Simulation summary

## monoclinic AlIn5Ga2Te2Se6 (Pm)
SCAN+rVV10 results
remark: doubtful: it includes the strain energy of another functional's geometry
energy of mixing from In3GaTeSe3 and Al3GaTeSe3 in the R3m structure: -4.214 meV/atom